Cu4AgAs3S4 (Pm), +1.5% biaxial (001) strain at constant perpendicular cell length / PET-MAD-S 1.6 (machine-learned potential) / energy relative to the unstrained cell: 4.022 meV/atom / mean in-plane stress, positive in tension: 2.152 GPa
YLuCl6 (C2), +1% uniaxial strain along [100] / PBE+D3(BJ) / energy relative to the unstrained cell: 0.190 meV/atom / uniaxial stress, positive in tension: 0.207 GPa
ordered Zr0.5Ti0.5O2 (Cmmm), (100) biaxial strain, ε = -1.6% / PBE / energy relative to the unstrained cell: 10.20 meV/atom / mean in-plane stress, positive in tension: -8.511 GPa
WSSe (Pm), (001) biaxial strain, ε = -1.2% / PBE+D3(BJ) / energy relative to the unstrained cell: 4.552 meV/atom / mean in-plane stress, positive in tension: -3.328 GPa